Computed values

- monoclinic HfO2, nearest-neighbor In(Hf)–Y(Hf) pair, charge -1, spin 1/2, about C1 symmetry, nucleus: O with 2 Hf at 2.10 to 2.13 Å and 1 In at 2.50 Å, with the most spin: r2SCAN on HSE06 geometries (remark: this charge is never the stable one; in a test radical the isotropic part was over 25% off the all-electron value) isotropic hyperfine interaction with the oxygen-17 nucleus -86.3 MHz, axial component of the ¹⁷O hyperfine tensor, (A∥ − A_iso)/2 -109 MHz